Within r2SCAN, triclinic Bi8In3Nb4MoO28 (P1) is found to have a volume of 14.4 Å³ per atom.
Within optB86b-vdW, trigonal potassium platinum germanide (K2Pt2Ge) (P-3m1) is found to have a volume of 32.5 Å³ per atom.